First-principles data

DFT-PBEsol run on ZrHfPd2Si4 (#6) finished: formation enthalpy = -0.57 eV atom⁻¹